Ti(CH3)Cl3 adsorbed on Si/Ti-terminated Ti5Si3(0001); rev-vdW-DF2 (remark: this method missed its lab check; the program warned about an electronic state; some starts fell apart, so it may be short-lived); adsorption energy (negative values indicate binding) -2.87 eV; formation energy relative to Ti(s), CH₄(g), HCl(g) and H₂(g) -5.80 eV
atomic I adsorbed on Si-terminated TaSi2(10-12) precovered with 15.7 Si per nm², 1.53 nm² cell; r2SCAN+rVV10//rev-vdW-DF2 (remark: the same calculation in rev-vdW-DF2 missed its lab check on clean surfaces; the surface itself rearranges; the layer rearranges into a lower form than its reference; the layer is metastable); adsorption energy (negative values indicate binding) -2.67 eV; change in E_ads with respect to the pristine surface (positive = less strongly bound) 0.14 eV
Si₃H₈ adsorbed on silicon-terminated NiSi₂(111) after deposition of 15.6 at./nm² of silicon, lateral cell area: 1.15 nm²; optB88-vdW//rev-vdW-DF2 (remark: the same calculation in rev-vdW-DF2 missed its lab check on clean surfaces); adsorption energy (negative values indicate binding) -0.55 eV; change in E_ads with respect to the pristine surface (positive = less strongly bound) 0.09 eV
NiCp(NO) adsorbed on Ni-terminated δ-Ni2Si(100) (axes b < a < c) precovered with 4.8 I per nm², 1.05 nm² cell; r2SCAN+rVV10//rev-vdW-DF2 (remark: the same calculation in rev-vdW-DF2 missed its lab check on clean surfaces); adsorption energy (negative values indicate binding) -1.79 eV
AlMe2(OiPr) adsorbed on Si(111), with one Cl on each top Si atom, coverage 0.87 per nm², intact; RPBE-D3//r2SCAN+rVV10 (remark: not checked against measurements; counts from the monomer, though the vapour can be largely dimers; at best metastable, as a reacted form is lower in r2SCAN+rVV10); E_ads (negative for stable adsorption) -0.43 eV
Al(acac)I2 adsorbed on Al-terminated Ni₂Al₃(101̄1), acac: acetylacetonate; optB88-vdW//rev-vdW-DF2 (remark: the same calculation in rev-vdW-DF2 missed its lab check; some starts fell apart, so it may be short-lived); adsorption energy (negative values indicate binding) -3.02 eV; E_form (ref. Al(s), CH₄(g), H₂O(g), HI(g), H₂(g)) -2.01 eV
RhCl(CO)₂ adsorbed on a MnP-type RhSi(011) slab (axes b < a < c), Si-terminated and precovered with 12.6 H per nm², lateral cell area: 1.58 nm²; RPBE//rev-vdW-DF2 (remark: the same calculation in rev-vdW-DF2 missed its lab check on clean surfaces; the layer rearranges into a higher form than its reference, and a lower one may exist; it may split as it lands); adsorption energy (negative values indicate binding) -1.07 eV; change in E_ads with respect to the pristine surface (positive = less strongly bound) 0.93 eV
SiH2Cl2 adsorbed on Ru/Si-terminated CsCl-type RuSi(110) precovered with 16.5 Ru per nm², lateral cell area: 0.97 nm²; optB88-vdW//rev-vdW-DF2 (remark: the same calculation in rev-vdW-DF2 missed its lab check on clean surfaces; the program warned about an electronic state; an adsorbed state may be short-lived; it may split as it lands); adsorption energy (negative values indicate binding) -0.78 eV
Ta(NtBu)(NEt2)3 adsorbed on bare β-Ga2O3(010), molecularly adsorbed at 0.49 per nm²; rev-vdW-DF2//r2SCAN+rVV10 (remark: not checked against measurements; the surface is metastable, as it has a lower form); E_ads (negative for stable adsorption) -3.23 eV
CF₂ on Cl-terminated Ge(111), all top-layer Ge dangling bonds capped by Cl, molecularly adsorbed at 0.80 per nm²; r2SCAN+rVV10 (remark: not checked against measurements; at best metastable, as a reacted form is lower in r2SCAN+rVV10); E_ads (negative for stable adsorption) -0.15 eV
acetylacetone (enol) adsorbed on bare Au(111), coverage 0.86 per nm², intact; vdW-DF2 (remark: the same calculation in r2SCAN+rVV10 missed its lab check; the real surface's reconstruction is left out); E_ads (negative for stable adsorption) -0.58 eV
chd adsorbed on Ru(0001) precovered with 2.5 acac per nm², 1.59 nm² cell, acac: acetylacetonate, chd: 1,3-cyclohexadiene; r2SCAN+rVV10//rev-vdW-DF2 (remark: the same calculation in rev-vdW-DF2 missed its lab check on clean surfaces); adsorption energy (negative values indicate binding) -1.56 eV